cubic BN (F-43m) doped with Be on 3.12% of the B sites (2.7×10²¹ cm⁻³) (non-SOC calculation, ordered array of neutral impurities, host at its undoped r2SCAN lattice constants) was studied in TASK on r²SCAN geometries (remark: not checked against measurements), where its band velocity relative to the undoped band's (corrected for the array's band folding, at the Fermi surface) equals 0.95, its spectral weight kept by the unfolded band (at the Fermi surface) equals 90 %, its share of the band on Be (at the Fermi surface) equals 2.3 % and its share of the band on the replaced atom before doping (at the Fermi surface) equals 0.5 %. Within ωB97M(2) with measured sublimation enthalpies, the reaction 1/2 [RhCl(CO)2]2(g) + 1/2 H2O(g) → Rh(s) + 1/2 CO2(g) + 3/2 CO(g) + HCl(g) (remark: the same calculation in ωB97M-V missed its lab check) is found to have a reaction enthalpy at 298 K of 0.93 eV.